[r2SCAN+rVV10] polar o-phase (Pca21) Hf0.5Zr0.5O2 (011) film with 8 layers of metal ions and vacuum on both sides, polar axis c, Hf and Zr in alternate planes, at +3% biaxial strain, bare, faces named by its polarization as cut (remark: not checked against measurements; the film left that phase as it relaxed, and what it became depends on the search): vertical distance from cation layer 7 to cation layer 8, counted from the surface with positive bound charge = 1.031 angstrom